According to r2SCAN meta-GGA, TiCuIn (space group Cmcm) (remark: the magnetic order is undecided) has a largest site-resolved magnetic moment of 0.55 μB, a spontaneous magnetization of 0.00 T, an absolute value of the spin polarization at EF of 0.00 % and a FM stabilisation energy against the most favourable competing order of -3 meV per magnetic atom.
According to Boltzmann equation in r²SCAN, with Mg's mass set to 91.2, MgZrO3 (space group R-3) (temperature: 300, mass of: Mg, mass: 91.2) has an average lattice thermal conductivity at 300 K (BTE, r2SCAN) with the atomic mass of one element changed of 8.22 W/(m K), a maximum directional κL at 300 K from the r2SCAN phonon Boltzmann transport equation with one element's mass modified of 8.26 W/(m K), a r2SCAN BTE phonon thermal conductivity κph in the direction of poorest heat conduction at 300 K, with one element assigned a different mass of 8.20 W/(m K), a lattice thermal conductivity anisotropy κ_max/κ_min at 300 K with one element's mass changed (BTE, r2SCAN) of 1.01, a κ_lat (avg., isotopically pure, 300 K, r2SCAN-BTE, mass of one element modified) of 8.36 W/(m K) and a r²SCAN BTE mode-averaged phonon linewidth normalized by frequency at 300 K with mass substitution on one element of 2.40 %.